Calculated properties

## wurtzite AlN with Ca on 12.5% of the cation sites and Ti on 12.5% of the cation sites, stress-free, one quasi-random Al36Ca6Ti6N48 cell
DFT (PBEsol) results
remark: the same calculation in r2SCAN+rVV10 missed its lab check
electromechanical coupling kt²: 10.6 %

## AlN (wurtzite, overall cation-site occupancy: Mg 25%, Zr 25%, dopants in full columns along c), no external stress, supercell composition Al24Mg12Zr12N48
hybrid DFT (HSE06) results
remark: the same calculation in r2SCAN+rVV10 missed its lab check
electromechanical coupling kt²: 20.5 %

## wurtzite-structure Ga0.75Sc0.25N with 4.17% of its cation sites occupied by In, zero stress, one Ga34Sc12In2N48 special quasirandom structure (SQS)
DFT (PBEsol) results
remark: not checked against measurements
electromechanical coupling kt²: 6.9 %

## oxygen-doped wurtzite AlN (6.25% of the anion sites) with 2.08% compensating cation vacancies, (0001) film, biaxial misfit strain +1%, Al47N45O3 computational cell
DFT (r2SCAN) results
remark: the same calculation in r2SCAN+rVV10 missed its lab check
electromechanical coupling kt²: 8.5 %